Calculated properties

With DFT-HSE06, we obtain for AlIr2Ti [I4/mmm] (remark: without LO-TO splitting) a highest optical phonon frequency at Γ of 350 cm⁻¹.
Calculations on Mg8In [I4/mmm] with PET-OMat-S (machine-learned potential) (remark: without LO-TO splitting) yield a highest optical phonon frequency at Γ of 217 cm⁻¹.
With DFT-r2SCAN, we obtain for Au4Ti [I4/m] (+1.6% biaxial strain in the (110) plane) (remark: without LO-TO splitting) a highest optical phonon frequency at Γ of 194 cm⁻¹.
With DFT-r2SCAN, we obtain for Ti6O [P-31m] (-2% biaxial strain in the (11-20) plane) (remark: without LO-TO splitting) a highest optical phonon frequency at Γ of 532 cm⁻¹.
With DFT-PBEsol, we obtain for ScCsGeBr6 [P312] (+1.5% shear strain between [11-20] and [0001]) (remark: without LO-TO splitting) a highest optical phonon frequency at Γ of 254 cm⁻¹.
With DFT-PBEsol, we obtain for Mg2SrO3 [Immm] (remark: without LO-TO splitting) a highest optical phonon frequency at Γ of 560 cm⁻¹.
With PET-OMat-S (machine-learned potential), we obtain for BiLi4RbCsSb [Pmm2] (remark: without LO-TO splitting) a highest optical phonon frequency at Γ of 370 cm⁻¹.
Calculations on Au2KRbSeS [Amm2] (+1% biaxial strain in the (001) plane, other dimensions held) with DFT-r2SCAN (remark: without LO-TO splitting) yield a highest optical phonon frequency at Γ of 320 cm⁻¹.
Calculations on AgZnBa2N [P4/mmm] with DFT-PBEsol (remark: without LO-TO splitting) yield a highest optical phonon frequency at Γ of 630 cm⁻¹.
With DFT-r2SCAN, we obtain for B3AlP3As [Amm2] (at 4.5 GPa) (remark: without LO-TO splitting) a highest optical phonon frequency at Γ of 727 cm⁻¹.
With DFT-r2SCAN, we obtain for Ag2Cu3Al2 [C2/m] (-1% uniaxial strain along [001]) (remark: without LO-TO splitting) a highest optical phonon frequency at Γ of 276 cm⁻¹.
With MACE-MPA-0 (machine-learned potential), we obtain for Nb5TaS6 [P-31m] (remark: without LO-TO splitting) a highest optical phonon frequency at Γ of 385 cm⁻¹.
With DFT-HSE06, we obtain for Mn2P [I4/mcm] (+1.2% shear strain between [001] and [110]) (remark: without LO-TO splitting) a highest optical phonon frequency at Γ of 517 cm⁻¹.
With GFN1-xTB (tight binding), we obtain for Al2PAs [P3m1] (-2.4% biaxial strain in the (0001) plane) (remark: without LO-TO splitting) a highest optical phonon frequency at Γ of 416 cm⁻¹.
Calculations on cubic antiperovskite Ca3GeO (-0.75% uniaxial strain along [001]) with BEEF-vdW (remark: without LO-TO splitting) yield a highest optical phonon frequency at Γ of 336 cm⁻¹.
Calculations on Hg3MgO4 [I4/mmm] with DFT-PBEsol (remark: without LO-TO splitting) yield a highest optical phonon frequency at Γ of 417 cm⁻¹.